Simulation summary

[DFT-r2SCAN] TaMoO5 (P4/nmm, tetragonal): volume = 13.9 Å³/atom
[DFT-r2SCAN] Sc2Pt8P (P4/mmm), at 3 GPa: volume = 15.5 Å³/atom